4H-SiC in P6₃mc, #186, Na at the C position, 4H phase, off-center Na_C(h) in the +3 charge state, akin to a vacancy-interstitial complex, without electron-phonon scattering, orientationally averaged by r²SCAN + T-matrix and Boltzmann transport (remark: this method missed its lab check on dopants that give free carriers; the defect's scattering is probably a little low) -> critical defect concentration for a 10% drop in κ_L at 300 K 1.6e+18 cm^-3, critical defect concentration for a 50% drop in κ_L at 300 K 3.3e+19 cm^-3
GaN, K at the Ga position, direction-averaged, defect charge -2, carrier-phonon scattering not included by HSE06 (partly with r²SCAN force constants) + T-matrix and Boltzmann transport (remark: the same calculation in r2SCAN missed its lab check on dopants that give free carriers; the defect's scattering is probably a little low) -> critical defect concentration for a 10% drop in κ_L at 300 K 4.3e+18 cm^-3, critical defect concentration for a 50% drop in κ_L at 300 K 6.1e+19 cm^-3
beta-Si₃N₄, Sb at the Si position, direction-averaged, defect charge +1, carrier-phonon scattering not included by r²SCAN + T-matrix and Boltzmann transport (remark: this method missed its lab check on dopants that give free carriers; the defect's scattering is probably a little low; may not be converged in the phonon mesh; this method makes the pure crystal's conductivity far too high; a defect's relative effect may be much too large) -> critical defect concentration for a 10% drop in κ_L at 300 K 2.4e+18 cm^-3, critical defect concentration for a 50% drop in κ_L at 300 K 4e+19 cm^-3
cubic BAs in F-43m, interstitial F, charge +1, no free-carrier scattering by r²SCAN + T-matrix and Boltzmann transport (remark: this method missed its lab check on dopants that give free carriers; rough, as an atom is too loosely held to be harmonic; its structure depends on the supercell's size) -> critical defect concentration for a 10% drop in κ_L at 300 K 6.6e+17 cm^-3, critical defect concentration for a 50% drop in κ_L at 300 K 7.3e+18 cm^-3
beta-Ga₂O₃ in C2/m, #12, Y at the Ga position, Ga(oct) site, charge state 0, directional average by r²SCAN + T-matrix and Boltzmann transport (remark: this method missed its lab check) -> critical defect concentration for a 10% drop in κ_L at 300 K 3.9e+19 cm^-3, critical defect concentration for a 50% drop in κ_L at 300 K 8.8e+20 cm^-3
sapphire (Al₂O₃), Pb at the Al position, direction-averaged, defect charge +1, carrier-phonon scattering not included by r²SCAN + T-matrix and Boltzmann transport (remark: this method missed its lab check on dopants that give free carriers; the defect's scattering is probably a little low; may not be converged in the phonon mesh) -> critical defect concentration for a 10% drop in κ_L at 300 K 1.2e+19 cm^-3, critical defect concentration for a 50% drop in κ_L at 300 K 2.3e+20 cm^-3
AlN, C at the Al position, charge-neutral, 1 unpaired spin, C relaxed off-center, isotropic average by r²SCAN + T-matrix and Boltzmann transport (remark: this method missed its lab check; leaves out scattering by the defect's spin or reorientation) -> critical defect concentration for a 10% drop in κ_L at 300 K 1e+19 cm^-3, critical defect concentration for a 50% drop in κ_L at 300 K 1.5e+20 cm^-3
Si, substitutional Se impurity, q = +1, 1 unpaired spin, without phonon-carrier scattering by PBEsol (partly with r²SCAN force constants) + T-matrix and Boltzmann transport (remark: the same calculation in r2SCAN missed its lab check on dopants that give free carriers; leaves out scattering by the defect's spin or reorientation; from a small supercell, whose images affect the defect strongly) -> critical defect concentration for a 10% drop in κ_L at 300 K 4.9e+18 cm^-3, critical defect concentration for a 50% drop in κ_L at 300 K 1e+20 cm^-3